Simulation summary

When a vacancy of Hf next to a vacancy of O in monoclinic HfO2 (space group P21/c) is calculated with DFT-HSE06 (remark: v_Hf–v_O(-4) may not be converged; shallow levels aren't counted), the lowest stable charge is -4 e.